## manganese selenide [P6$_{3}$/mmc], keeping the MnTe lattice
MS2 results
total DOS at the Fermi energy: 0.121 states/eV per atom
spin polarisation near the Fermi level: 6.96 %
max. atomic spin moment m$_{s}$: 4.471 μB

## V$_{2}$CO [R$\bar{3}$m], at 3 gigapascals
DFT-PBE results
total DOS at the Fermi energy: 0.505 states/eV per atom
avg. Fermi velocity v$_{F}$: 4.292 10⁵ m/s

## cobalt nickel silicide (CoNi$_{2}$Si$_{6}$) [Immm]
RPBE results
total DOS at the Fermi energy: 0.144 states/eV per atom

## tantalum molybdenum carbide (TaMoC$_{2}$) [R$\bar{3}$m], (10$\bar{1}$0) in-plane biaxial strain of +3.6%, no out-of-plane cell relaxation
DFT (r2SCAN) results
total DOS at the Fermi energy: 0.461 states/eV per atom
avg. Fermi velocity v$_{F}$: 5.948 10⁵ m/s

## Sc-Zn compound ScZn$_{4}$ [I4/mmm]
DFT (LDA) results
total DOS at the Fermi energy: 0.257 states/eV per atom

## Ti2CGe MAX phase [P63/mmc]
DFT-PBE results
remark: doubtful
total DOS at the Fermi energy: 0.395 states/eV per atom

## 1T-platinum diselenide
DFT (LDA) results
total DOS at the Fermi energy: 0.272 states/eV per atom
avg. Fermi velocity v$_{F}$: 4.141 10⁵ m/s

## TiSnSe4 [P2/m]
r2SCAN+rVV10 results
total DOS at the Fermi energy: 0.259 states/eV per atom

## Pb2BiNbO6 [P4/mmm]
DFT-PBEsol results
total DOS at the Fermi energy: 0.207 states/eV per atom

## niobium tungsten carbide (NbWC$_{2}$) [P$\bar{6}$m2]
DFT-PBEsol results
remark: doubtful
total DOS at the Fermi energy: 0.366 states/eV per atom
avg. Fermi velocity v$_{F}$: 7.023 10⁵ m/s

## WTaGeSi$_{3}$ [P4mm]
LDA+SOC results
total DOS at the Fermi energy: 0.216 states/eV per atom

## rubidium yttrium chromium oxide (RbYCr$_{2}$O$_{6}$) [P4/mmm], under uniaxial strain of -3.6% in the [100] direction, other dimensions fixed
RPBE results
total DOS at the Fermi energy: 0.410 states/eV per atom
spin polarisation near the Fermi level: 100 %
max. atomic spin moment m$_{s}$: 1.874 μB